Computed values

Within DFT-PBEsol, Sn_Bi in MgCu4Bi [F-43m, no. 216] (substituted fraction x = 1/4) is found to have an electronic density of states near the Fermi level (within about 0.4 eV) of 0.296 states/eV per atom.
Within DFT-PBEsol, Ba6PdN [R-3, no. 148] is found to have an electronic density of states near the Fermi level (within about 0.4 eV) of 1.045 states/eV per atom.
Within DFT-HSE06, WAs [Pnma] is found to have an electronic density of states near the Fermi level (within about 0.4 eV) of 0.354 states/eV per atom.
Within rVV10, TaMo4S10 [Cm, no. 8] is found to have an electronic density of states near the Fermi level (within about 0.4 eV) of 0.257 states/eV per atom.